Q: What does DFT-LDA give for the point defect Ba_La in K₂AcLaS₄ (potassium actinium lanthanum sulfide) [P2/m] (1 in 4) (remark: doubtful)?
A: The total spin moment per cell is 0.000 Bohr magnetons and the highest spin magnetic moment among all atomic sites is 0.000 Bohr magnetons.

Task: estimate the HSE06 hybrid DFT result for a (10-10)-oriented film of Fe-Al compound Fe₃Al (about 9 Å thick ({10-10} on the underlying hexagonal axes)).
Answer: calculated band gap Eg 0.00 eV

Task: estimate the HSE06 hybrid DFT result for Sc substituting for Zr in Zr2Ir6B [P4/mmm] (1 in 8).
Answer: substitution energy E_sub 0.09 eV

Q: What does DFT (PBEsol) give for Sb substituting for Ge in Cd2GeAs4 [Pnma] (1 in 4) (remark: doubtful)?
A: The substitution energy E_sub is 0.72 eV.